Formula, Space group, Case, Method, Remark, Result
polar orthorhombic (Pca21) Hf0.5Zr0.5O2 with Zn on 3.12% of the cation sites and W on 3.12% of the cation sites, -, "stress-free, one quasi-random Hf15Zr15ZnWO64 cell, single domain, axis 1 the long one and 3 along the polarization as counted from fluorite", HSE, not checked against measurements, piezoelectric stress coefficient e33 -1.56 C m⁻²; piezoelectric stress coefficient e31 -2.71 C m⁻²; piezoelectric stress coefficient e32 -1.80 C m⁻²; piezoelectric stress coefficient e15 -0.42 C m⁻²; piezoelectric stress coefficient e24 0.52 C m⁻²
splitting of surface-bound HCOOH into surface-bound COOH and H on the molybdenum (321) surface already carrying 2.4 cyclopentadienyl ligands per square nanometer, -, 1.67 nm² cell, optB88-vdW//rev-vdW-DF2, "the same calculation in rev-vdW-DF2 missed its lab check on clean surfaces' barriers; the layer has a lower arrangement that the search missed; the barrier may be far too high, as the path may not begin at the reactant's lowest pose; the clean surface's cell may differ in width", ΔE_TS relative to the clean surface (gas-phase reference for both) 0.45 eV
bilayer of α-In2Se3-type In2S3 (fourfold side up) on α-In2Se3-type In2S3 (fourfold side down) with its upper layer shifted 1/6 of the cell's long diagonal from AbBcA AcBbA stacking, -, "at +4% biaxial strain, sites lettered from the bottom, anions in capitals, AbBcA BaCcB is at 1/3", r²SCAN+rVV10, not checked against measurements, stacking energy ΔE_stack relative to the AbBcA BaCcB registry 75.23 meV per unit cell; van der Waals gap (distance between facing atomic planes) 3.295 Å; electrostatic potential offset between vacuum plateaus (top minus bottom) -1.2 mV
"gas-phase electron–MoO2Cl2(OH2) collision process yielding the MoOCl2(OH2)⁺ fragment ion, a neutral O atom and 2 free electrons", -, -, CCSD(T)//ωB97X-D3(BJ), not checked against measurements; some of this molecule's thresholds have a large triples correction, 0 K thermochemical limit for the reaction 13.78 eV
a-In-Ga-O (cation ratio In:Ga = 1:2), -, "O atom (bonded to 1 In and 2 Ga; 2.48 Å from the defect) at interstitial H (charge -1; as H on metal; nearest metals Ga at 1.6 Å, Ga at 1.8 Å, Ga at 2.9 Å, Ga at 3.1 Å and In at 3.2 Å)", r²SCAN, such values missed their lab check; a learned potential made the glass; usually not the lowest form at this charge; includes a lasting rearrangement of the glass, oxygen-17 quadrupolar coupling C_Q 5.00 MHz; electric field gradient asymmetry parameter 0.26
zinc-blende GaAs, F-43m, "Be on Ga's site next to a vacancy of As, charge +2, C3v symmetry, atom: the defect's Be, with 3 As as neighbours", r²SCAN, -, largest eigenvalue of the on-site force-constant matrix (all other atoms held fixed) 9.87 eV/Å²; self-force constant along the middle principal axis with the rest of the lattice frozen 9.86 eV/Å²; lowest eigenvalue of the single-atom Hessian (all other atoms frozen) 3.08 eV/Å²
oxygen vacancy near the a-SiO2/a-InGaZnO4 interface (model 2), -, 0.5 Å into the amorphous InGaZnO4 from interface 2, HISS, one site in one model; a metastable level in HSE06; the defect moves or rebonds away from this site; the same calculation in HSE06 missed its lab check, "E_t − E_v (+1/0), a-InGaZnO4 2.06 eV"
clean (10-10) surface of wurtzite ZnO, -, "F atom (in F5Mo; bonded to Mo, and to Zn of the surface; F-Mo 2.01 Å, F-surface Zn 1.94 Å) of reacted MoF6 (split into F5MoO (with O from the slab, on Zn) and F (on Zn)), coverage 0.75 per nm²", r²SCAN on r²SCAN+rVV10 geometries, other products may be lower, "ground-state partial charge on F from Bader analysis -0.70 e; F Bader charge (core-hole state, incl. hole charge) 0.00 e; number of electrons gained by the adsorbate on core-hole formation from Bader analysis, which overestimates the charge transfer 0.22"